orthorhombic Sn$_2$GeSiO$_8$ (space group Cmm2) by SevenNet-0 (machine-learned potential) → enthalpy of formation -1.85 eV per atom
trigonal BiVCl (space group P3m1) by rev-vdW-DF2 → enthalpy of formation -0.42 eV per atom